Calculated properties

N2Sr2Zn [I4/mmm, no. 139]
functional: PBE0@PBE
theoretical min. direct gap: 2.421 eV